Computed values

We ran r2SCAN+rVV10 on a shorted MIM capacitor with a wurtzite Al0.67Sc0.33N(0001) dielectric and Mo(110) electrodes (8 cation planes thick, ordered alloy with zigzag chains of the rarer cation, bcc Mo strained to fit the film, single domain, with Y in place of all the outermost cations at its top interface) (remark: not checked against measurements; an interface reacted; carriers spilled into the film in r2SCAN+rVV10, so barriers and fields reflect a pinned band edge, not the interface) and found that its shift in the average of the top and bottom electron barriers on switching the polarization from down to up is 0.83 eV and its top-electrode voltage needed to cancel the built-in energy bias between the two polarities, to first order is -0.03 V.

We ran r2SCAN+rVV10 on a shorted FeCAP made of (001)-oriented Pca21 Hf0.5Zr0.5O2 and Mo(110) electrodes (8 cation planes thick, ordered alloy, bcc Mo strained to fit the film, abrupt single-domain model, polarization counted from cubic fluorite, with Mo in place of all the outermost cations and 1 O added for each outermost cation at its top interface) (remark: not checked against measurements; sensitive to spin) and found that its shift in the average of the top and bottom electron barriers on switching the polarization from down to up is -0.08 eV.

When an orthorhombic (Pca2_1) ZrO2(001) ferroelectric capacitor with Ti-terminated TiN(111) electrodes at zero bias (8 cation planes thick, rock-salt TiN strained to fit the film, abrupt single-domain model, polarization counted from cubic fluorite, with 1/2 O removed for each outermost cation at its top interface) is calculated with TASK on r2SCAN+rVV10 geometries (remark: not checked against measurements; a band edge is near the Fermi level in r2SCAN+rVV10, so carriers may spill into the film; electrons in the film probably pin an interface's barrier), the shift in the average of the top and bottom electron barriers on switching the polarization from down to up is -0.27 eV.

When the short-circuited CoSi2/o-Hf0.5Zr0.5O2/CoSi2 heterostructure (polar Pca2_1 phase, Si-terminated electrodes, all layers (001)-oriented) (8 cation planes thick, ordered alloy, fluorite-type CoSi2 strained to fit the film, abrupt single-domain model, polarization counted from cubic fluorite, with 1/2 O added and 1/2 H added for each outermost cation at its top interface) is calculated with r2SCAN+rVV10 (remark: not checked against measurements; the electrode is strained by up to 5.1%; an electrode reconstructed; electrons in the film probably pin an interface's barrier), the shift in the average of the top and bottom electron barriers on switching the polarization from down to up is -1.13 eV.